{"formula": "free pair of neutral scandium and barium atoms", "case": "lowest-energy state found, with respect to the isolated atoms", "xc": "scalar-relativistic LDA", "remark": "not checked against measurements", "interaction energy ΔE_int at 0.25 Å [eV]": 11664.6, "interaction energy ΔE_int at 0.3 Å [eV]": 7493.1, "interaction energy ΔE_int at 0.35 Å [eV]": 5060.0, "interaction energy ΔE_int at 0.4 Å [eV]": 3564.5, "interaction energy ΔE_int at 0.45 Å [eV]": 2599.4, "interaction energy ΔE_int at 0.5 Å [eV]": 1914.7}
{"formula": "free pair of neutral arsenic and thallium atoms", "case": "lowest-energy state found, with respect to the isolated atoms", "xc": "scalar-relativistic Hartree-Fock", "remark": "not checked against measurements", "interaction energy ΔE_int at 0.35 Å [eV]": 9208.2, "interaction energy ΔE_int at 0.4 Å [eV]": 6355.2, "interaction energy ΔE_int at 0.45 Å [eV]": 4495.1, "interaction energy ΔE_int at 0.5 Å [eV]": 3206.4, "interaction energy ΔE_int at 0.6 Å [eV]": 1700.6, "interaction energy ΔE_int at 0.7 Å [eV]": 977.3}
{"formula": "an isolated pair of neutral Ti and Pb atoms", "case": "lowest electronic state found, relative to the separate atoms", "xc": "scalar-relativistic ωB97M-V", "remark": "not checked against measurements; lacks spin-orbit coupling, which matters here", "interaction energy ΔE_int at 1 Å [eV]": 191.7, "interaction energy ΔE_int at 1.1 Å [eV]": 128.1, "interaction energy ΔE_int at 1.2 Å [eV]": 86.50, "interaction energy ΔE_int at 1.3 Å [eV]": 58.61, "interaction energy ΔE_int at 1.4 Å [eV]": 39.79, "interaction energy ΔE_int at 1.5 Å [eV]": 26.75}
{"formula": "free pair of neutral calcium and bromine atoms", "case": "lowest-energy state found, with respect to the isolated atoms", "xc": "scalar-relativistic ωB97M-V", "remark": "not checked against measurements", "interaction energy ΔE_int at 0.6 Å [eV]": 721.0, "interaction energy ΔE_int at 0.7 Å [eV]": 447.5, "interaction energy ΔE_int at 0.8 Å [eV]": 292.4, "interaction energy ΔE_int at 0.9 Å [eV]": 194.2, "interaction energy ΔE_int at 1 Å [eV]": 129.0, "interaction energy ΔE_int at 1.1 Å [eV]": 86.49}
{"formula": "free pair of neutral fluorine and ruthenium atoms", "case": "lowest-energy state found, with respect to the isolated atoms", "xc": "scalar-relativistic ωB97M-V", "remark": "not checked against measurements", "interaction energy ΔE_int at 0.2 Å [eV]": 7509.6, "interaction energy ΔE_int at 0.25 Å [eV]": 4666.1, "interaction energy ΔE_int at 0.3 Å [eV]": 3035.3, "interaction energy ΔE_int at 0.35 Å [eV]": 2066.7, "interaction energy ΔE_int at 0.4 Å [eV]": 1466.2, "interaction energy ΔE_int at 0.45 Å [eV]": 1071.5}
{"formula": "free pair of neutral silver and barium atoms", "case": "lowest-energy state found, with respect to the isolated atoms", "xc": "scalar-relativistic LDA", "remark": "not checked against measurements", "interaction energy ΔE_int at 1.4 Å [eV]": 46.46, "interaction energy ΔE_int at 1.5 Å [eV]": 30.25, "interaction energy ΔE_int at 1.6 Å [eV]": 19.60, "interaction energy ΔE_int at 1.8 Å [eV]": 7.846, "interaction energy ΔE_int at 2 Å [eV]": 2.457, "interaction energy ΔE_int at 2.2 Å [eV]": -0.063}
{"formula": "free pair of neutral hydrogen and helium atoms", "case": "lowest-energy state found, with respect to the isolated atoms", "xc": "scalar-relativistic r2SCAN", "remark": "not checked against measurements", "interaction energy ΔE_int at 2 Å [eV]": 0.082, "interaction energy ΔE_int at 2.2 Å [eV]": 0.041}
{"formula": "an isolated pair of neutral H and W atoms", "case": "lowest electronic state found, relative to the separate atoms", "xc": "scalar-relativistic r2SCAN", "remark": "not checked against measurements", "interaction energy ΔE_int at 0.3 Å [eV]": 498.2, "interaction energy ΔE_int at 0.35 Å [eV]": 342.2, "interaction energy ΔE_int at 0.4 Å [eV]": 243.2}
{"formula": "an isolated pair of neutral O and Mn atoms", "case": "lowest electronic state found, relative to the separate atoms", "xc": "scalar-relativistic ωB97M-V", "remark": "not checked against measurements", "interaction energy ΔE_int at 0.125 Å [eV]": 9827.7, "interaction energy ΔE_int at 0.15 Å [eV]": 7143.1, "interaction energy ΔE_int at 0.2 Å [eV]": 4078.1, "interaction energy ΔE_int at 0.25 Å [eV]": 2519.7, "interaction energy ΔE_int at 0.3 Å [eV]": 1666.1, "interaction energy ΔE_int at 0.35 Å [eV]": 1162.1}
{"formula": "an isolated pair of neutral Co and Pb atoms", "case": "lowest electronic state found, relative to the separate atoms", "xc": "scalar-relativistic LDA", "remark": "not checked against measurements", "interaction energy ΔE_int at 0.35 Å [eV]": 7843.5, "interaction energy ΔE_int at 0.4 Å [eV]": 5358.1, "interaction energy ΔE_int at 0.45 Å [eV]": 3788.1, "interaction energy ΔE_int at 0.5 Å [eV]": 2735.0, "interaction energy ΔE_int at 0.6 Å [eV]": 1455.1, "interaction energy ΔE_int at 0.7 Å [eV]": 808.7}
{"formula": "free pair of neutral sodium and lead atoms", "case": "lowest-energy state found, with respect to the isolated atoms", "xc": "scalar-relativistic Hartree-Fock", "remark": "not checked against measurements; lacks spin-orbit coupling, which matters here", "interaction energy ΔE_int at 1.5 Å [eV]": 16.45, "interaction energy ΔE_int at 1.6 Å [eV]": 11.55, "interaction energy ΔE_int at 1.8 Å [eV]": 5.727, "interaction energy ΔE_int at 2 Å [eV]": 2.645, "interaction energy ΔE_int at 2.2 Å [eV]": 0.945, "interaction energy ΔE_int at 2.4 Å [eV]": 0.021}
{"formula": "free pair of neutral yttrium and osmium atoms", "case": "lowest-energy state found, with respect to the isolated atoms", "xc": "scalar-relativistic r2SCAN", "remark": "not checked against measurements; lacks spin-orbit coupling, which matters here", "interaction energy ΔE_int at 1.1 Å [eV]": 135.2, "interaction energy ΔE_int at 1.2 Å [eV]": 81.42, "interaction energy ΔE_int at 1.3 Å [eV]": 47.96, "interaction energy ΔE_int at 1.4 Å [eV]": 27.00, "interaction energy ΔE_int at 1.5 Å [eV]": 13.93, "interaction energy ΔE_int at 1.6 Å [eV]": 5.957}
{"formula": "an isolated pair of neutral C and Rh atoms", "case": "lowest electronic state found, relative to the separate atoms", "xc": "scalar-relativistic MP2", "remark": "not checked against measurements", "interaction energy ΔE_int at 0.45 Å [eV]": 749.9, "interaction energy ΔE_int at 0.5 Å [eV]": 556.8, "interaction energy ΔE_int at 0.6 Å [eV]": 316.4, "interaction energy ΔE_int at 0.7 Å [eV]": 175.2, "interaction energy ΔE_int at 0.8 Å [eV]": 94.00, "interaction energy ΔE_int at 0.9 Å [eV]": 48.93}
{"formula": "free pair of neutral chromium and molybdenum atoms", "case": "lowest-energy state found, with respect to the isolated atoms", "xc": "scalar-relativistic LDA", "remark": "not checked against measurements", "interaction energy ΔE_int at 1.2 Å [eV]": 25.64, "interaction energy ΔE_int at 1.3 Å [eV]": 11.29, "interaction energy ΔE_int at 1.4 Å [eV]": 3.018, "interaction energy ΔE_int at 1.5 Å [eV]": -1.449, "interaction energy ΔE_int at 1.6 Å [eV]": -3.586, "interaction energy ΔE_int at 1.8 Å [eV]": -4.337}
{"formula": "free pair of neutral beryllium and boron atoms", "case": "lowest-energy state found, with respect to the isolated atoms", "xc": "scalar-relativistic PBE0", "remark": "not checked against measurements", "interaction energy ΔE_int at 0.25 Å [eV]": 383.9, "interaction energy ΔE_int at 0.3 Å [eV]": 261.3, "interaction energy ΔE_int at 0.35 Å [eV]": 183.3, "interaction energy ΔE_int at 0.4 Å [eV]": 132.3, "interaction energy ΔE_int at 0.45 Å [eV]": 98.17, "interaction energy ΔE_int at 0.5 Å [eV]": 74.89}
{"formula": "free pair of neutral hafnium and bismuth atoms", "case": "lowest-energy state found, with respect to the isolated atoms", "xc": "scalar-relativistic Hartree-Fock", "remark": "not checked against measurements", "interaction energy ΔE_int at 0.45 Å [eV]": 7887.1, "interaction energy ΔE_int at 0.5 Å [eV]": 5498.5, "interaction energy ΔE_int at 0.6 Å [eV]": 2828.9, "interaction energy ΔE_int at 0.7 Å [eV]": 1575.1, "interaction energy ΔE_int at 0.8 Å [eV]": 919.4, "interaction energy ΔE_int at 0.9 Å [eV]": 558.6}
{"formula": "an isolated pair of neutral Na and Xe atoms", "case": "lowest electronic state found, relative to the separate atoms", "xc": "scalar-relativistic PBE0", "remark": "not checked against measurements", "interaction energy ΔE_int at 0.2 Å [eV]": 10454.5, "interaction energy ΔE_int at 0.25 Å [eV]": 6449.5, "interaction energy ΔE_int at 0.3 Å [eV]": 4292.8, "interaction energy ΔE_int at 0.4 Å [eV]": 2126.5, "interaction energy ΔE_int at 0.45 Å [eV]": 1539.4, "interaction energy ΔE_int at 0.5 Å [eV]": 1142.5}
{"formula": "free pair of neutral titanium and tin atoms", "case": "lowest-energy state found, with respect to the isolated atoms", "xc": "scalar-relativistic MP2", "remark": "not checked against measurements", "interaction energy ΔE_int at 0.6 Å [eV]": 1039.5, "interaction energy ΔE_int at 0.7 Å [eV]": 598.8, "interaction energy ΔE_int at 0.8 Å [eV]": 367.5, "interaction energy ΔE_int at 0.9 Å [eV]": 237.4, "interaction energy ΔE_int at 1 Å [eV]": 158.4, "interaction energy ΔE_int at 1.1 Å [eV]": 106.6}
{"formula": "free pair of neutral rhodium and rhenium atoms", "case": "lowest-energy state found, with respect to the isolated atoms", "xc": "scalar-relativistic PBE0", "remark": "not checked against measurements", "interaction energy ΔE_int at 0.9 Å [eV]": 390.2, "interaction energy ΔE_int at 1 Å [eV]": 232.6}
{"formula": "free pair of neutral boron and strontium atoms", "case": "lowest-energy state found, with respect to the isolated atoms", "xc": "scalar-relativistic PBE0", "remark": "not checked against measurements", "interaction energy ΔE_int at 1.5 Å [eV]": 5.818, "interaction energy ΔE_int at 1.6 Å [eV]": 3.994, "interaction energy ΔE_int at 1.8 Å [eV]": 1.657, "interaction energy ΔE_int at 2 Å [eV]": -0.008, "interaction energy ΔE_int at 2.2 Å [eV]": -0.810}
{"formula": "free pair of neutral tin and bismuth atoms", "case": "lowest-energy state found, with respect to the isolated atoms", "xc": "scalar-relativistic PBE0", "remark": "not checked against measurements; lacks spin-orbit coupling, which matters here", "interaction energy ΔE_int at 1.2 Å [eV]": 150.3, "interaction energy ΔE_int at 1.3 Å [eV]": 97.55, "interaction energy ΔE_int at 1.4 Å [eV]": 63.73, "interaction energy ΔE_int at 1.5 Å [eV]": 41.70, "interaction energy ΔE_int at 1.6 Å [eV]": 27.10, "interaction energy ΔE_int at 1.8 Å [eV]": 10.65}
{"formula": "an isolated pair of neutral V and Se atoms", "case": "lowest electronic state found, relative to the separate atoms", "xc": "scalar-relativistic Hartree-Fock", "remark": "not checked against measurements", "interaction energy ΔE_int at 1.2 Å [eV]": 48.85, "interaction energy ΔE_int at 1.3 Å [eV]": 32.48, "interaction energy ΔE_int at 1.4 Å [eV]": 21.91, "interaction energy ΔE_int at 1.5 Å [eV]": 14.02, "interaction energy ΔE_int at 1.6 Å [eV]": 8.590, "interaction energy ΔE_int at 1.8 Å [eV]": 2.432}
{"formula": "free pair of neutral nitrogen and argon atoms", "case": "lowest-energy state found, with respect to the isolated atoms", "xc": "scalar-relativistic LDA", "remark": "not checked against measurements", "interaction energy ΔE_int at 0.8 Å [eV]": 72.65, "interaction energy ΔE_int at 0.9 Å [eV]": 41.60, "interaction energy ΔE_int at 1 Å [eV]": 24.05, "interaction energy ΔE_int at 1.1 Å [eV]": 14.18, "interaction energy ΔE_int at 1.2 Å [eV]": 8.647, "interaction energy ΔE_int at 1.3 Å [eV]": 5.552}
{"formula": "free pair of neutral carbon and arsenic atoms", "case": "lowest-energy state found, with respect to the isolated atoms", "xc": "scalar-relativistic r2SCAN", "remark": "not checked against measurements", "interaction energy ΔE_int at 0.4 Å [eV]": 813.6, "interaction energy ΔE_int at 0.45 Å [eV]": 577.8, "interaction energy ΔE_int at 0.5 Å [eV]": 418.7, "interaction energy ΔE_int at 0.6 Å [eV]": 233.7, "interaction energy ΔE_int at 0.7 Å [eV]": 139.4, "interaction energy ΔE_int at 0.8 Å [eV]": 85.95}
{"formula": "free pair of neutral zinc and tantalum atoms", "case": "lowest-energy state found, with respect to the isolated atoms", "xc": "scalar-relativistic ωB97M-V", "remark": "not checked against measurements; lacks spin-orbit coupling, which matters here", "interaction energy ΔE_int at 1 Å [eV]": 158.9, "interaction energy ΔE_int at 1.1 Å [eV]": 100.0, "interaction energy ΔE_int at 1.2 Å [eV]": 63.94, "interaction energy ΔE_int at 1.3 Å [eV]": 41.63, "interaction energy ΔE_int at 1.4 Å [eV]": 27.63, "interaction energy ΔE_int at 1.5 Å [eV]": 18.66}
{"formula": "free pair of neutral molybdenum and lead atoms", "case": "lowest-energy state found, with respect to the isolated atoms", "xc": "scalar-relativistic ωB97M-V", "remark": "not checked against measurements; lacks spin-orbit coupling, which matters here", "interaction energy ΔE_int at 1.1 Å [eV]": 190.6, "interaction energy ΔE_int at 1.2 Å [eV]": 126.8, "interaction energy ΔE_int at 1.3 Å [eV]": 85.31, "interaction energy ΔE_int at 1.4 Å [eV]": 57.84, "interaction energy ΔE_int at 1.5 Å [eV]": 39.16, "interaction energy ΔE_int at 1.6 Å [eV]": 26.27}
{"formula": "free pair of neutral rubidium and cadmium atoms", "case": "lowest-energy state found, with respect to the isolated atoms", "xc": "scalar-relativistic CCSD(T)", "remark": "not checked against measurements", "interaction energy ΔE_int at 2.6 Å [eV]": 1.390, "interaction energy ΔE_int at 2.8 Å [eV]": 0.796, "interaction energy ΔE_int at 3 Å [eV]": 0.431, "interaction energy ΔE_int at 3.25 Å [eV]": 0.174, "interaction energy ΔE_int at 3.5 Å [eV]": 0.046}
{"formula": "free pair of neutral potassium and indium atoms", "case": "lowest-energy state found, with respect to the isolated atoms", "xc": "scalar-relativistic ωB97M-V", "remark": "not checked against measurements", "interaction energy ΔE_int at 0.6 Å [eV]": 975.1, "interaction energy ΔE_int at 0.7 Å [eV]": 572.1, "interaction energy ΔE_int at 0.8 Å [eV]": 347.4, "interaction energy ΔE_int at 0.9 Å [eV]": 221.8, "interaction energy ΔE_int at 1 Å [eV]": 147.7, "interaction energy ΔE_int at 1.1 Å [eV]": 100.9}
{"formula": "an isolated pair of neutral Rh and Ba atoms", "case": "lowest electronic state found, relative to the separate atoms", "xc": "scalar-relativistic MP2", "remark": "not checked against measurements", "interaction energy ΔE_int at 0.6 Å [eV]": 1925.3, "interaction energy ΔE_int at 0.8 Å [eV]": 683.4, "interaction energy ΔE_int at 0.9 Å [eV]": 431.2, "interaction energy ΔE_int at 1 Å [eV]": 267.9, "interaction energy ΔE_int at 1.1 Å [eV]": 165.5, "interaction energy ΔE_int at 1.2 Å [eV]": 101.6}
{"formula": "free pair of neutral copper and xenon atoms", "case": "lowest-energy state found, with respect to the isolated atoms", "xc": "scalar-relativistic r2SCAN", "remark": "not checked against measurements", "interaction energy ΔE_int at 2.2 Å [eV]": 0.516, "interaction energy ΔE_int at 2.4 Å [eV]": 0.084, "interaction energy ΔE_int at 2.6 Å [eV]": -0.054}
{"formula": "free pair of neutral vanadium and cobalt atoms", "case": "lowest-energy state found, with respect to the isolated atoms", "xc": "scalar-relativistic LDA", "remark": "not checked against measurements", "interaction energy ΔE_int at 0.5 Å [eV]": 1069.7, "interaction energy ΔE_int at 0.6 Å [eV]": 535.3, "interaction energy ΔE_int at 0.7 Å [eV]": 284.5, "interaction energy ΔE_int at 0.8 Å [eV]": 159.4, "interaction energy ΔE_int at 0.9 Å [eV]": 90.72, "interaction energy ΔE_int at 1 Å [eV]": 50.31}
{"formula": "an isolated pair of neutral Tl and Bi atoms", "case": "lowest electronic state found, relative to the separate atoms", "xc": "scalar-relativistic r2SCAN", "remark": "not checked against measurements", "interaction energy ΔE_int at 0.45 Å [eV]": 8603.5, "interaction energy ΔE_int at 0.5 Å [eV]": 6044.1, "interaction energy ΔE_int at 0.6 Å [eV]": 3250.7, "interaction energy ΔE_int at 0.7 Å [eV]": 1878.1, "interaction energy ΔE_int at 0.8 Å [eV]": 1126.8, "interaction energy ΔE_int at 0.9 Å [eV]": 698.8}